DFT results

[WC] BaBiO2Br [I4mm, #107]: theoretical minimum direct band gap = 1.969 eV